Calculated properties

* clean Si-Co-Si trilayer-terminated CoSi2(111), P atom (bonded to 3 Cl, and to Co of the surface) of intact adsorbed PCl3, 0.91 nm⁻² coverage: RPBE ΔSCF on r2SCAN+rVV10 geometries (remark: not checked against measurements; at best metastable, as a reacted form is lower) XPS chemical shift of P 2p3/2 vs. P bonded to 3 Cl in PCl3(g) (adsorbate-free surface work function added) -2.43 eV